Computed values

## C15H11IO2S (P-1)
r2SCAN+rVV10 results
ΔE(VB1–VB2): 0.01 eV

## SrBeAsF (P4/nmm, No. 129)
r2SCAN meta-GGA results
ΔE(VB1–VB2): 0.00 eV

## C₂H₉N₄O₅P (P-1, No. 2)
r2SCAN+rVV10 results
ΔE(VB1–VB2): 0.12 eV

## Rb₄Sr₃UO₈ (R-3m, No. 166)
r2SCAN meta-GGA results
ΔE(VB1–VB2): 0.00 eV